DFT results

- clean Co(0001), ordered monolayer of the alkyne C8H6 (R-C≡CH → RCC* + ½ H2, R = phenyl), grafting density 3.81 molecules/nm², 2 per simulation cell: r²SCAN+rVV10 on rev-vdW-DF2 geometries (remark: not checked against measurements; uncertain by about 0.2 μB) adsorption-induced change in the spin magnetic moment of the ferromagnetic slab -0.5 μB per molecule
- clean Ni(111), ordered monolayer of the phosphonic acid C6H7O3P (R-PO(OH)2 → RPO3* + H2, R = phenyl), grafting density 3.21 molecules/nm², 1 per simulation cell: optB88-vdW on rev-vdW-DF2 geometries (remark: not checked against measurements; uncertain by about 0.2 μB) adsorption-induced change in the spin magnetic moment of the ferromagnetic slab 0.4 μB per molecule